First-principles data

crystal; case; functional; slab deformation energy [eV]; adsorbate strain energy (distortion/interaction analysis) [eV]; interaction energy (E_int) of the distorted fragments, adsorbate and surface [eV]; E_ads,nl (nonlocal dispersion part of the adsorption energy) [eV]; ΔZPE of adsorption [eV]; highest-frequency harmonic mode of the adsorbate [cm-1]
SiCl4 on alpha-cristobalite SiO2(101) bearing 4.9 surface Cl per nm²; molecularly adsorbed at 0.61 per nm²; r2SCAN+rVV10; 0.02; 0.00; -0.34; -0.29; 0.01; 613